Calculated properties

ωB97X-D3(BJ) run on gaseous Cu(OH)(iPr-amd), name: (N,N'-diisopropylacetamidinato)(hydroxo)copper finished: Hirshfeld charge on the Cu atom = 0.57 e, Hirshfeld charge on the hydroxo ligand = -0.37 e, Hirshfeld charge on the N,N'-diisopropylacetamidinato ligand = -0.20 e, Hirshfeld spin population on the Cu atom = 0.64, Hirshfeld spin population on the hydroxo ligand = 0.16, Hirshfeld spin population on the N,N'-diisopropylacetamidinato ligand = 0.20